crystal & case & theory & remark & segregation energy at the most favorable segregation site, referenced to the lowest-energy bulk Mo site (negative means segregation is favorable) [eV] \\
\hline
P solute at a symmetric Σ11 (113)/[1$\bar{1}$0] tilt boundary in BCC Mo & number of solute atoms per unit GB area = 1.01 nm⁻² & RPBE & the same calculation in r2SCAN missed its lab check & -2.02 \\